Calculated properties

At the DFT (PBEsol) level, hexagonal diamond Sn [P63/mmc] shows a density of states N(E) averaged over approximately EF ± 0.2 eV of 0.054 states/eV per atom. At the r2SCAN meta-GGA level, hcp iridium [P63/mmc] (+3.6% biaxial strain in (11-20), no Poisson relaxation) shows a density of states N(E) averaged over approximately EF ± 0.2 eV of 1.294 states/eV per atom, an average Fermi velocity of 5.039 10⁵ m/s, an E_strain of 91.34 meV/atom and an average in-plane normal stress (+ tensile, − compressive) of 25.73 GPa. According to DFT (PBEsol), Gd2Ni2Sn [Immm] has a density of states N(E) averaged over approximately EF ± 0.2 eV of 0.717 states/eV per atom, a spin polarization near the Fermi level of 26.30 % and a maximum spin magnetic moment on a single atom of 6.975 Bohr magnetons. According to DFT (PBEsol), PdCuIn4 [I422] (remark: doubtful) has a density of states N(E) averaged over approximately EF ± 0.2 eV of 0.385 states/eV per atom.